1. (001) rock-salt HfC surface, 14.0 Å thick: DFT-PBE work function 4.0 eV; vs observed: HfC (Fm-3m): work function = 3.47 eV (298 K)
2. TiRe, (010) film, about 9 Å thick ({110} on the underlying cubic axes), with Nb for the outermost Ti: DFT (LDA) work function 5.1 eV
3. CuSr<sub>2</sub>O<sub>4</sub>, (001)-oriented film, film thickness ~12 Å, plane indexed on the ordered lattice, Ca replacing the outermost Sr atoms: DFT (LDA) work function 4.8 eV
4. LiAg2Ge (Fm-3m), (110) surface, 4.5 Å film: DFT-PBE work function 3.9 eV
5. (010) monoclinic Al<sub>2</sub>Ni<sub>3</sub>Sb<sub>2</sub> surface (Cm), 3.9 Å thick: DFT-PBE work function 4.5 eV
6. (100) tetragonal Ag<sub>2</sub>Sc surface (I4/mmm), 8.9 Å thick: DFT-PBE work function 3.7 eV
7. InBi<sub>2</sub>SbS<sub>2</sub>Te<sub>4</sub>, substitutional Zr on the Bi site (site 2 of 2) in a sheet, substitution level 1/4: DFT-PBEsol work function 4.7 eV
8. (11-20) hexagonal VTaN<sub>2</sub> surface (P-6m2), 4.3 Å thick: DFT-PBEsol work function 3.7 eV
9. (100) tetragonal NiPtGe surface (I-4m2), 5.8 Å thick: DFT-PBEsol work function 4.7 eV
10. (10-11) rhombohedral GeSb<sub>2</sub>Te<sub>4</sub> surface (R-3m), 11.0 Å thick: DFT-r2SCAN work function 4.4 eV
11. (001) MnP-type PdSi surface, 6.2 Å thick: WC work function 4.5 eV
12. VIr3 (I4/mmm), (100) surface, 7.6 Å film: DFT-r2SCAN work function 5.0 eV